- trigonal InGa₂NAs₂ (P3m1, no. 156): LDA (remark: without LO-TO splitting) maximum zone-center phonon frequency (no LO-TO splitting) 578 cm⁻¹
- cubic Te (Pm-3m, no. 221), R-3m starting geometry: rVV10 density of states N(E) averaged over approximately EF ± 0.2 eV 0.601 states/eV per atom, mean Fermi velocity ⟨vF⟩ 15.31 10⁵ m/s, relative energy E_rel (reference: C2/m structure) 0.00 meV per atom
- trigonal V₂STe₂ (P3m1, no. 156): PBE a 3.818 Å, unit cell dimension c 8.856 Å, density 5.781 g/cm3, average nearest-neighbor distance ⟨dNN⟩ 2.523 Å, shortest V nearest-neighbour distance 2.204 Å, d_max from V to its first coordination shell 2.735 Å
- monoclinic TaNb₅ (P2/m, no. 10): LDA cell volume per atom 17 Å³ per atom